DFT results

Zr₄CN₂ in Imma was studied in DFT-r2SCAN, where its enthalpy of formation equals -1.50 eV per atom.

Within DFT-r2SCAN, Sc₃HfO in Cm is found to have an enthalpy of formation of -1.26 eV per atom.

ordered Ba₀.₁₂₅Sr₀.₁₂₅Ca₀.₇₅Se in Imm2 was studied in DFT-r2SCAN, where its enthalpy of formation equals -2.29 eV per atom.

τ4-FeAl₃Si₂ in Pbcn was studied in PET-OMat-S (machine-learned potential), where its enthalpy of formation equals -0.26 eV per atom.

SnS2 in Fd-3m was studied in DFT-r2SCAN, where its enthalpy of formation equals -0.50 eV per atom. In experiments on SnS2 (berndtite, P-3m1), the formation enthalpy is -40 kcal/mol.

MgCdS2 in Pna21 was studied in DFT-r2SCAN, where its enthalpy of formation equals -1.23 eV per atom.

Ba3Zn4Ge2 in C2/m was studied in PET-MAD-S 1.6 (machine-learned potential), where its enthalpy of formation equals -0.46 eV per atom.

Within PET-OMat-S (machine-learned potential), ordered Y₂Au₃Si₀.₅Ge₀.₅ in Fmm2 is found to have an enthalpy of formation of -0.82 eV per atom.